DFT results

When an O atom (bonded to 4 Zn; 3.62 Å from the defect) at an O vacancy (charge +2; the missing O was bonded to 1 Ga and 3 Zn; nearest metals Zn at 1.9 Å, Zn at 2.4 Å, Ga at 2.8 Å, Zn at 3.0 Å and Zn at 3.1 Å) in amorphous indium gallium zinc oxide with an atomic ratio of In:Ga:Zn = 1:3:6 is calculated with DFT-r2SCAN (remark: not checked against measurements; a learned potential made the glass; without the cell's charged background, about 0.2 eV higher per unit of positive charge; with the core hole its sign may differ), the O 1s BE shift (initial state only) vs. mean O BE of the defect-free film is 0.01 eV and the initial-state chemical shift of the O 1s XPS binding energy from the same atom's defect-free value is 0.22 eV.
When the gas-phase ion-pair formation e⁻ + AsPhCl2 → AsPhCl⁺ + Cl⁻ + e⁻ is calculated with ωB97M-V//ωB97X-D3(BJ) (remark: not checked against measurements), the thermochemical threshold E_th(0 K) is 7.16 eV.
When the reaction Mn* + 2 Cl* + 2 Hhfac(g) → Mn vacancy + Mn(hfac)2(g) + 2 HCl(g) at a top Mn atom (originally bonded to 5 Cl) on MnCl2(10-14) surface (surface unit cell of 1.58 nm²) is calculated with HSE06-D3(BJ)//r2SCAN+rVV10 (remark: r2SCAN+rVV10 missed its lab check on which materials etch), the ΔE_rxn per atom removed (overall reaction) is 2.63 eV.
When a N-site vacancy complexed with the H interstitial (V_{N}–H_{i}) in h-BN (at the measured lattice, charge -1, C1 but nearly Cs symmetry, local vibrational mode: the only one, mainly a stretch of B-H) is calculated with DFT-PBEsol, the ω_harm is 2631 1/cm.
We ran r2SCAN+rVV10 on the CsCl-type NiAl(110) / one sheet of graphene / CsCl-type NiAl(110) junction (listed from the bottom up, matched at 8:18:8 surface cells, strained by up to 1.4%, close-packed rows parallel, taking the sheet's zigzag rows) (remark: the same calculation in r2SCAN missed its lab check; an idealized interface; a lower structure may exist) and found that its work of adhesion (between the graphene and the upper NiAl) is 0.39 J/m².
We ran ωB97M-V//r2SCAN+rVV10 on the reaction [C2H3O2]* + MoO2(acac)2 → acac* + [C2H3O2]MoO2(acac) (MoO2(acac)2 = bis(acetylacetonato)dioxomolybdenum) at a full inhibitor layer of acetic acid (bound by AcOH + NH2* → C2H3O2* + NH3; 4.3 per nm²) on amorphous Si3N4 with surface densities of 4.3 NH2 and 4.3 NH per nm² (1.16 nm² surface unit cell) (remark: not checked against measurements; its edge-sharing tetrahedra may be unusually reactive; one patch of a glass that a learned potential made; the slab has a lower form) and found that its energy change of reaction from isolated reactants to adsorbed products is 1.07 eV and its reaction energy including product desorption, relative to the separated reactants is 0.72 eV.
When Mg on the Hf site (Mg_{Hf}) in baddeleyite-type HfO2 (charge -1, spin 1/2, about C1 symmetry, nucleus: Hf with 7 O at 2.03 to 2.22 Å, 2.16 Å from the atom with the most spin) is calculated with DFT-HSE06 (remark: this charge is never the stable one; the isotropic part lacks core polarization), the Hf-177 isotropic HFCC is -19.4 MHz and the b(¹⁷⁷Hf) in A∥ = a + 2b is -0.87 MHz.
We ran ωB97X-D3(BJ) on the gas-phase abstraction Si(CH3)3(N(CH3)2) + CH3 → Si(CH3)3(N(CH2)(CH3)) + CH4 and found that its C–H interatomic distance for the bond that reacts in the first reactant is 1.10 Å, its Mayer bond order in reactant 1 of the C–H bond involved in the reaction is 0.96 and its Hirshfeld charge q(C) at the first reactant's reaction site is -0.07 e.
We ran rev-vdW-DF2//r2SCAN+rVV10 on the reaction HfCl4 → HfCl3* + Cl* on clean (100) surface of TiN (1.16 nm² surface unit cell) (remark: not checked against measurements) and found that its energy change of reaction from isolated reactants to adsorbed products is -1.76 eV.
When the gas-phase reaction Zr(CH3O)(MeCp)2(CH3) → Zr(HCHO)(MeCp)2 + CH4 is calculated with RPBE//PBE0-D3(BJ) (remark: not checked against measurements), the ΔH_r(T = 298 K) is 44.6 kJ/mol.
When an N atom (in C8H24N4Ta; bonded to 2 C and Ta, and to Mo of the surface; N-C 1.45 to 1.47 Å, N-Ta 2.35 Å, N-surface Mo 2.19 Å) of reacted Ta(NMe2)5 (split into C8H24N4Ta (on Mo) and C2H6N (on Mo)) on bare Mo(110) (coverage 0.89 per nm²) is calculated with PBEsol ΔSCF on r2SCAN+rVV10 geometries (remark: its lab check passed, but had no case like this; other products may be lower), the N 1s binding energy (referenced to the Fermi level, calibrated to one measured line) is 398.78 eV.
When RuO4 on Al-terminated RuAl(100) with 4.7 preadsorbed C2H5 per nm² (1.07 nm² surface supercell) is calculated with RPBE//rev-vdW-DF2 (remark: the same calculation in rev-vdW-DF2 missed its lab check on clean surfaces; the layer rearranges into a higher form than its reference, and a lower one may exist), the adsorption energy E_ads (negative = bound) is -3.57 eV.
We ran DFT-r2SCAN on the hcp Ru(0001) / 7 atomic planes of N-terminated WC-type TaN(0001) / hcp Ru(0001) junction (bottom-up layer order, 16:13:16 surface meshes in the common cell, largest strain 1.4%, in-plane misorientation of close-packed rows 14° between layers 1 and 2 and 14° between layers 2 and 3) (remark: an idealized interface) and found that its interlayer separation, lower ruthenium to TaN is 1.80 Å, its nearest-neighbour Ru–N spacing (minimum) between the underlying Ru and the TaN is 1.99 Å and its nearest-neighbour Ru–Ta spacing (minimum) between the underlying Ru and the TaN is 3.00 Å.
When Ti-O bond breaking by H2O in the water-solvated Ti(OH)3-OTi(OH)3 cluster model of TiO2 (microsolvated by 3 additional waters, hydrolysis in pure water) is calculated with ωB97M-V/C-PCM//B3LYP-D4 (remark: this method missed its lab check; the metal has fewer neighbors than in many solids, so may react far more easily than its film; the metal may hold too few waters; ωB97M-V's barriers on metals are below measured ones; forms with a further bridge, which can be much lower, were left out), the maximum Gibbs energy rise from the reactants or any minimum to a later transition state at 25 °C is 40.0 kJ/mol and the log10 of the per-bond transition state theory rate in s⁻¹ at 25 °C in pure H2O is 5.8.
We ran PBEsol ΔSCF on r2SCAN geometries on a W atom (bonded to 14 W at 2.69 to 3.19 Å; 4.4 Å into the electrode from the electrode's outer plane) in a stack of monoclinic HfO2(010) between W(110) electrodes (remark: atoms' shifts narrowly missed their lab check; one small model of the interface) and found that its W 4f7/2 binding energy relative to the Fermi level, calibrated to one measured line is 31.09 eV, its ΔBE (W 4f, vs. electrode-interior mean) is 0.00 eV, its ΔE_B(W 4f, initial state) relative to the electrode interior mean is 0.00 eV and its final-state (screening) contribution to the W 4f binding-energy shift, referenced to the electrode-interior average is 0.00 eV.
When an In atom (bonded to 5 O; to 6 O without the defect; 3.93 Å from the defect) at interstitial H (charge -1; as H on metal; nearest metals Ga at 1.6 Å, Zn at 1.8 Å, Ga at 2.9 Å, In at 3.0 Å and Ga at 3.2 Å) in amorphous InGaZnO4 is calculated with DFT-r2SCAN (remark: not checked against measurements; a learned potential made the glass; usually not the lowest form at this charge; without the cell's charged background, about 0.2 eV higher per unit of positive charge; with the core hole its sign may differ), the In 1s BE shift (initial state only) vs. mean In BE of the defect-free film is -0.21 eV and the initial-state chemical shift of the In 1s XPS binding energy from the same atom's defect-free value is 0.00 eV.
We ran HSE06 on r2SCAN+rVV10 geometries on tetragonal (P42/nmc) HfO2 with Ba on 6.25% of the cation sites and compensating vacancies on 3.12% of the O sites (stress-free, one quasi-random Hf30Ba2O62 cell) (remark: not checked against measurements; the tetragonal cell is distorted, and is tetragonal only on average) and found that its ΔE_HOMO relative to the polar Pca2_1 phase, aligned at the anions is -0.10 eV and its lowest unoccupied level relative to that of the polar Pca21 phase, aligned at the anions is 0.35 eV.
When a short-circuited Au(001)/BaTiO3(001)/Au(001) capacitor with a tetragonal P4mm film (16 cation planes thick, ending in TiO2 below and BaO above, fcc Au strained to fit the film, abrupt single-domain model, polarized toward the top interface, reached by spontaneous reversal from the opposite polarity, at the interface that the polarization points toward) is calculated with r2SCAN+rVV10 (remark: not checked against measurements), the number of contacts from film Ba to electrode Au, normalized by interface area is 6.4 per nm², the closest Ba(film)···Au(electrode) contact is 3.27 Å and the mean interfacial bond length between film Ba and electrode Au is 3.27 Å.
We ran RPBE on r2SCAN+rVV10 geometries on Re single atom + V_Se(top) + V_Se(bottom), same column, in free-standing 1H-WSe2 monolayer (remark: the same calculation in r2SCAN+rVV10 missed its lab check) and found that its ΔE_min (ref. adatom on pristine sheet) is -3.43 eV and its transition-state energy for passing through the sheet, relative to an adatom on the pristine sheet is -2.01 eV.
We ran rev-vdW-DF2 on the surface reaction HBr_ads + O_ads → OH_ads + Br_ads on W(110) (remark: this method missed its lab check; no saddle, as the path falls straight to the products; the top lies below the separated reactants or products) and found that its barrier along the proposed path, relative to the separately adsorbed reactants is -0.10 eV.
We ran DFT-HSE06 on H on O's site in a stack of monoclinic HfO2(001) between TaN(001) electrodes (interface 1, 2.3 Å from the electrode's outermost plane, site bonded to 2 Hf and 1 Ta, 7.5×10¹³ /cm²) (remark: one site in one model; the defect moves or rebonds away from this site) and found that its ΔN_Bader of the electrode due to the defect (positive for electrons gained) is 0.76 and its atoms-in-molecules (AIM) net charge on the hydrogen atom is -0.60 e.
We ran HSE06 (partly with r2SCAN force constants) + T-matrix and Boltzmann transport on the Al interstitial (Al_{i}) in 4H-SiC (4H structure, charge state +3, defect density 1e20 cm^-3, orientationally averaged, electron-phonon scattering not included) (remark: the same calculation in r2SCAN missed its lab check on dopants that give free carriers; the defect's scattering is probably a little low) and found that its LTC at room temperature with a 20 nm boundary MFP is 23.5 W m-1 K-1, its LTC at room temperature with a 100 nm boundary MFP is 53.0 W m-1 K-1 and its LTC at room temperature with a 1000 nm boundary MFP is 125 W m-1 K-1.
We ran RPBE//r2SCAN+rVV10 on WCl5 adsorbed on clean Ru(0001) surface (1.01 nm² surface unit cell) (remark: not checked against measurements) and found that its ΔE_ads for the molecularly adsorbed state (negative = stable) is -2.46 eV.
When an O atom (bonded to 1 In and 2 Ga at 1.82 to 2.14 Å) in amorphous indium gallium zinc oxide with an atomic ratio of In:Ga:Zn = 1:4:1 (melt-quench model no. 1, without defects) is calculated with LAK on r2SCAN geometries (remark: such values missed their lab check; a learned potential made the glass), the oxygen-17 quadrupolar coupling C_Q is 5.17 MHz.
We ran DFT-HSE06 on an O vacancy in an Mo(110)-electrode stack of amorphous Al2O3 holding 6.2 more O per nm² (interface 2, a-Al2O3 side, 9.6 Å from the electrode's surface plane, site bonded to 3 Al, 8.9×10¹³ /cm²) (remark: one site in one model; unstable Bader basins) and found that its ΔN_Bader of the electrode due to the defect (positive for electrons gained) is -0.02.
We ran harmonic transition-state theory on RPBE//rev-vdW-DF2 on the reaction Al(CH3CH(CH2)CH3)2* + TaCl5* → Al(CH3CH(CH2)CH3)2Cl* + TaCl4* on Al-terminated Al3Ta(110) (remark: a lower minimum lies just before the saddle) and found that its lg(k_f/s⁻¹) at 200 °C, site-normalised, unit coverages is 7.9, its lg(k_f/s⁻¹) at 300 °C, site-normalised, unit coverages is 8.6 and its lg(k_f/s⁻¹) at 400 °C, site-normalised, unit coverages is 9.1.
When a surface Cl atom (bonded to Ga; level with the surface's top heavy atom; one of 3 alike) of GaN(0001), with three Cl for every four top Ga atoms is calculated with r2SCAN ΔSCF on r2SCAN+rVV10 geometries (remark: its lab check passed, but had no case like this; the slab has an unscreened polarization field), the Cl 2p3/2 core ionization energy (vacuum-level reference, calibrated using one measured peak) is 204.38 eV.
We ran ωB97M-V//ωB97X-D3(BJ) on the prereaction complex for the ligand exchange MoCl4(g) + AlH(CH3)2(g) → MoHCl3(g) + Al(CH3)2Cl(g) (spin multiplicity 3) (remark: not checked against measurements) and found that its enthalpy change from the free reactants at 298 K is -50.0 kJ/mol.
When the exchange reaction MoCl4(g) + Zn(C2H5)2(g) → Mo(C2H5)Cl3(g) + Zn(C2H5)Cl(g) is calculated with PW6B95-D3(BJ)//ωB97X-D3(BJ) (remark: not checked against measurements), the ΔH_r(T = 298 K) is -65.4 kJ/mol.
When the transition state of the gas-phase ligand exchange Si(CH3)3(N(CH3)2) + Zn(C2H5)2 → Si(CH2CH3)(CH3)2(N(CH3)2) + Zn(C2H5)(CH3) (singlet path) is calculated with ωB97X-D3(BJ), the r(Zn–C) for the bond being formed is 2.45 Å and the Mayer bond order between the bond-forming Zn and C atoms is 0.21.
We ran rev-vdW-DF2 on the band of the Al-N stretch of NH2 bonded to Al (mixed with the motion of the slab's own bonds; wag of NH2 bonded to Al; the lower in wavenumber of 2 such; 11 modes per cell) on AlN(0001), with NH2 on three in four of the top Al atoms and NH3 on the rest (1.0 nm² cell) (remark: not checked against measurements; the slab has an unscreened polarization field) and found that its absolute IR intensity A per cell (E-field perpendicular to the surface) is 32 km/mol.
When Sc-W co-doped m-HfO2 (P21/c), 6.25 cat% Sc and 3.12 cat% W (0 GPa, Hf29Sc2WO64 quasirandom supercell, single configuration) is calculated with r2SCAN+rVV10, the beta angle of the monoclinic unit cell is 99.3 ° and the volume per cation site is 34.10 Å3.